Calculated properties

r2SCAN+rVV10 run on bare Ta(110), surface Ta atom (bonded to H and 10 Ta; level with the adsorbate-free surface's top heavy atom) beside reacted SiMe2(NMe2)2 (split into C4H12NSi (on Ta), C2H5N (on Ta) and H (on Ta)), coverage 0.81 per nm² (remark: other products may be lower) finished: interatomic distance between bonded Ta and H atoms = 1.97 Å, length of the shortest tantalum–tantalum bond = 2.79 Å, maximum bond distance r_max(Ta–Ta) = 3.29 Å